DFT results

GGA-PBEsol gives InAl4P4As in Imm2 a lowest optical phonon at the zone centre (negative if imaginary) of 59.28 cm⁻¹. rVV10 predicts that C2H8CdI2N4O2 in P21/c has a lowest optical phonon at the zone centre (negative if imaginary) of 22.36 cm⁻¹. MACE-MPA-0 (machine-learned potential) predicts that Ir$_{2}$NiAg$_{3}$ in #12 has a lowest optical phonon at the zone centre (negative if imaginary) of 61.54 cm⁻¹. EAM (force field) gives CoPt$_{6}$Ni$_{5}$ in #65 a lowest optical phonon at the zone centre (negative if imaginary) of 70.50 cm⁻¹. r²SCAN predicts that USb$_{2}$O$_{6}$ in #164 has a lowest optical phonon at the zone centre (negative if imaginary) of -102.5 cm⁻¹, a mean electronic relative permittivity of 8.005 and a long-wavelength refractive index (mean over directions) of 2.829. GGA-PBEsol gives K$_{3}$AlF$_{6}$ in #148 a lowest optical phonon at the zone centre (negative if imaginary) of 44.78 cm⁻¹. PET-OMat-S (machine-learned potential) gives FeCo3N in Pm-3m a lowest optical phonon at the zone centre (negative if imaginary) of 113.0 cm⁻¹. GGA-PBEsol predicts that V$_{8}$Re in #139 has a lowest optical phonon at the zone centre (negative if imaginary) of 135.7 cm⁻¹. PET-OMAD-S (machine-learned potential) predicts that ordered ScPdCuGa$_{0.5}$Al$_{0.25}$In$_{0.25}$ in #121 has a lowest optical phonon at the zone centre (negative if imaginary) of 63.82 cm⁻¹. MACE-MPA-0 (machine-learned potential) gives MnFe$_{8}$Pt$_{2}$Pd in #38 (remark: not the ground state) a lowest optical phonon at the zone centre (negative if imaginary) of 57.01 cm⁻¹. GGA-PBEsol predicts that Zr2Pt6B in Fm-3m has a lowest optical phonon at the zone centre (negative if imaginary) of 52.42 cm⁻¹. LDA predicts that Al$_{3}$S$_{4}$ in #227 has a lowest optical phonon at the zone centre (negative if imaginary) of 125.7 cm⁻¹. rev-vdW-DF2 predicts that Sc2Se2S in R3m has a lowest optical phonon at the zone centre (negative if imaginary) of 73.18 cm⁻¹. PET-OMat-S (machine-learned potential) gives Zr$_{2}$Ni$_{2}$Cu in #15 a lowest optical phonon at the zone centre (negative if imaginary) of 85.27 cm⁻¹. MACE-MPA-0 (machine-learned potential) gives Sc$_{2}$FeIr$_{2}$CoAl$_{2}$ in #115 a lowest optical phonon at the zone centre (negative if imaginary) of 100.8 cm⁻¹. PET-OMat-S (machine-learned potential) predicts that NbCo$_{4}$Ge$_{6}$ in #121 has a lowest optical phonon at the zone centre (negative if imaginary) of 41.25 cm⁻¹. PET-OMat-S (machine-learned potential) predicts that ordered Sc$_{0.625}$Ga$_{0.375}$N in #21 has a lowest optical phonon at the zone centre (negative if imaginary) of 56.98 cm⁻¹. MACE-MPA-0 (machine-learned potential) predicts that Mn5Co in P-62m has a lowest optical phonon at the zone centre (negative if imaginary) of 107.1 cm⁻¹. PET-OMat-S (machine-learned potential) predicts that HfAl8 in I4/mmm has a lowest optical phonon at the zone centre (negative if imaginary) of 100.2 cm⁻¹. GGA-PBEsol gives MnFe2Si3 in Cmmm a lowest optical phonon at the zone centre (negative if imaginary) of 198.9 cm⁻¹. SevenNet-l3i5 (machine-learned potential) gives Sc2Ti2PSb in I4mm a lowest optical phonon at the zone centre (negative if imaginary) of 106.0 cm⁻¹. MACE-MPA-0 (machine-learned potential) predicts that SrHOBr in #186 has a lowest optical phonon at the zone centre (negative if imaginary) of 35.12 cm⁻¹. rigid-ion Morse (force field) predicts that ordered Zn$_{2}$Sn$_{0.5}$Ge$_{0.5}$O$_{4}$ in #12 has a lowest optical phonon at the zone centre (negative if imaginary) of 111.8 cm⁻¹. HSE predicts that TaMoN2 in Pmma has a lowest optical phonon at the zone centre (negative if imaginary) of 144.6 cm⁻¹. PET-OMat-S (machine-learned potential) predicts that Ge4SO7 in R3 has a lowest optical phonon at the zone centre (negative if imaginary) of 109.8 cm⁻¹. GGA-PBEsol gives TaFeNi$_{2}$ in #123 a lowest optical phonon at the zone centre (negative if imaginary) of 160.7 cm⁻¹. rVV10 predicts that C$_{14}$H$_{12}$N$_{2}$O$_{4}$ in #2 has a lowest optical phonon at the zone centre (negative if imaginary) of 46.20 cm⁻¹. LDA gives CS$_{2}$ in #136 ((001) in-plane biaxial strain of +2.25%, no out-of-plane cell relaxation) a lowest optical phonon at the zone centre (negative if imaginary) of 36.55 cm⁻¹. MACE-MPA-0 (machine-learned potential) gives FePdNi$_{2}$N in #123 a lowest optical phonon at the zone centre (negative if imaginary) of 83.97 cm⁻¹. PET-OMat-S+D3(BJ) (machine-learned potential) predicts that KSrHgSb in #215 has a lowest optical phonon at the zone centre (negative if imaginary) of 30.60 cm⁻¹. GGA-PBEsol gives TiVPd$_{4}$ in #12 a lowest optical phonon at the zone centre (negative if imaginary) of 113.9 cm⁻¹. SevenNet-l3i5 (machine-learned potential) predicts that BaCuPSe$_{4}$ in #82 has a lowest optical phonon at the zone centre (negative if imaginary) of 29.15 cm⁻¹.